Simulation summary

1. Nb4GeC2 (space group #63): DFT (r2SCAN) energy of formation -0.6 eV per atom
2. CoTa6C3S6 (space group C2/m): r2SCAN, for the best-conducting or the mean polarisation (remark: above a zero of ε1 at 1.81 eV that is too damped to count) energy of the lowest plasmon for the best-conducting or the mean polarisation 22.56 eV
3. Ba-Mg-Al compound BaMg5Al2 (space group #71): DFT (r2SCAN) spin polarisation of the current, negative for the minority spin 0.00 %, lowest plasma frequency of any direction 4.03 eV, highest plasma frequency of any direction 4.29 eV, resistivity times mean free path 19.6 10⁻¹⁶ Ω m², resistivity times mean free path, along the best axis 18.9 10⁻¹⁶ Ω m², resistivity times mean free path, along the worst axis 21.0 10⁻¹⁶ Ω m²
4. Sc5SbTe5 (space group C2/m): DFT (r2SCAN) phonon-limited resistivity at 300 K along the best direction in r2SCAN 32.18 μΩ cm, ratio of the highest to the lowest resistivity by direction in r2SCAN 1.37, phonon-limited resistivity at 77 K by Ziman's formula in r2SCAN 5.40 μΩ cm, rise of the phonon-limited resistivity with temperature at 300 K in r2SCAN 0.363 % per K, Drude lifetime of the electrons at 300 K in r2SCAN 14.6 fs, plasma energy in r2SCAN 3.06 eV